4H-elemental silver(0001) surface, film thickness 11.7 Å / GGA-PBEsol / average nearest-neighbor distance 2.851 Å / z_max − z_min of the slab's atomic positions 9.277 Å / shortest interatomic contact 2.850 Å
tetragonal AlCu(110) surface (P4/mmm), film thickness 3.9 Å / GGA-PBEsol / average nearest-neighbor distance 2.536 Å / z_max − z_min of the slab's atomic positions 2.096 Å / shortest interatomic contact 2.536 Å
WC-type tantalum mononitride(11-20) surface, film thickness 10.2 Å / GGA-PBEsol / average nearest-neighbor distance 2.156 Å / z_max − z_min of the slab's atomic positions 8.605 Å / shortest interatomic contact 2.052 Å
orthorhombic LaSO(110) surface (Cmce), film thickness 8.1 Å / r2SCAN meta-GGA / average nearest-neighbor distance 2.197 Å / z_max − z_min of the slab's atomic positions 7.212 Å / shortest interatomic contact 2.088 Å